First-principles data

## Ni3In (space group P63/mmc), Fe substituting for Ni, 1 in 18
HSE06 results
remark: doubtful: it includes the strain energy of another functional's geometry
ΔE_sub: -0.01 eV

## Ba2BiTaO6 (space group C2/m), Lu replacing Ba, 1 in 6
PET-OMAD-S (machine-learned potential) results
ΔE_sub: 1.53 eV

## orthorhombic AgCNS, Ge replacing S, 1 in 8
LDA results
remark: doubtful: it includes the strain energy of another functional's geometry
ΔE_sub: 1.94 eV

## Ti2Sn (space group P6_3/mmc), Zn replacing Sn, 1 in 12
PET-OMat-S (machine-learned potential) results
ΔE_sub: 0.62 eV

## Rb2CdFCl3 (space group Immm), Na replacing Rb, 1 in 10
HSE06 results
remark: doubtful: it includes the strain energy of another functional's geometry
ΔE_sub: 0.74 eV

## Ga5Al2As7 (space group Imm2), Si replacing Ga (site 3 of 3), 1 in 10
WC results
remark: doubtful: it includes the strain energy of another functional's geometry
ΔE_sub: 1.27 eV

## Al2B4N5As (space group R3), Cd replacing Al (site 2 of 2), 1 in 8
SevenNet-l3i5 (machine-learned potential) results
ΔE_sub: 4.05 eV

## TlSe-type In0.5Ga0.5Te, Cd replacing Ga, 1 in 8
r2SCAN+SOC results
remark: doubtful: it includes the strain energy of another functional's geometry
ΔE_sub: 0.17 eV

## orthorhombic barium metatitanate, Ag replacing Ti, 1 in 8
r2SCAN+D3(BJ)-ATM results
remark: doubtful: it includes the strain energy of another functional's geometry
ΔE_sub: 11.42 eV

## disodium hexatitanate (space group C2/m), Cd replacing Na, 1 in 4
SOGGA11 results
remark: doubtful: it includes the strain energy of another functional's geometry
ΔE_sub: 3.36 eV

## Pd2Au2Al (space group I4/mmm), Sn replacing Al, 1 in 5
PBEsol results
ΔE_sub: 1.39 eV

## L21 TaCo2Al, Li replacing Al, 1 in 8
r2SCAN+rVV10 results
ΔE_sub: 2.29 eV